Q: What does r2SCAN+rVV10 give for tetragonal HfO2 (P42/nmc) containing 12.5 at.% Si (cation basis) aggregated on adjacent cation sites (Hf28Si4O64 periodic cell, no epitaxial constraint, relaxed lattice) (remark: the tetragonal cell is distorted, and is tetragonal only on average)?
A: The density ρ is 9.788 g/cm3 and the effective frequency of the polar phonons is 264 cm^-1.

Q: What does ωB97M-V//ωB97X-D3(BJ) give for the gas-phase dissociative electron attachment e⁻ + AsH2Me → AsHMe + H⁻ (remark: not checked against measurements)?
A: The thermodynamic threshold (T = 0 K) is 2.30 eV.